Computed values

Crystal & Space group & System & Method & Result \\
\hline
Ga₂In₃PSb₄ & Imm2, No. 44 & - & WC & density of states within about 0.4 eV of the Fermi level 0.063 states/eV per atom \\
intermetallic Y₂Au₄ZnGa₃ & P-4m2, No. 115 & neutral v_Au (site 3 of 3), 30-atom cell & r²SCAN+rVV10+SOC & density of states within about 0.4 eV of the Fermi level 0.477 states/eV per atom \\
intermetallic TiNbMoAl₅ & P4/mmm, No. 123 & neutral v_Al (next to 6 Al, 2 Mo, 2 Nb and 2 Ti), 32-atom cell & DFT (PBEsol) & density of states within about 0.4 eV of the Fermi level 0.578 states/eV per atom \\
scandium telluride (Sc₅Te₃) & P6₃/mcm, No. 193 & - & HSE06 hybrid DFT & density of states within about 0.4 eV of the Fermi level 0.613 states/eV per atom; shear modulus (Hill average) 34.22 GPa; Young's modulus (Hill average) 89.23 GPa; elastic constant C11 130.1 GPa; elastic constant C12 65.72 GPa; elastic constant C13 33.39 GPa \\